r²SCAN+rVV10 gives a C atom (bonded to 2 N, and to Zr of the surface) of intact adsorbed 1,3-dimethylimidazol-2-ylidene on ZrO2(-111) (monoclinic, hydroxylated, bridging OH at 4.5 nm⁻²) (surface coverage 0.75 nm⁻²) (remark: a bond of the surface opens) a shortest C–N bond length of 1.36 Å, a largest bonded C–N distance of 1.37 Å, a length of the C-Zr bond to the substrate of 2.49 Å and a height relative to the topmost heavy atom of the surface before adsorption of 1.3 Å.